Computed values

Calculations on CsCl-type TlBr with SCAN yield a bulk elastic modulus of 26 GPa. In experiments on it, the bulk modulus is 22.25 GPa (CsCl type, single crystal, 298 K, adiabatic, ultrasonic pulse). Calculations on corundum-type Ti2O3 (space group R-3c) with r2SCAN+U, Reuss's bound, as under hydrostatic pressure yield a bulk elastic modulus of 174 GPa. Experiment gives it a bulk modulus of 206.1 GPa (α-Al2O3 type, 300 K, isothermal, Hill average of single-crystal constants, ultrasonic pulse).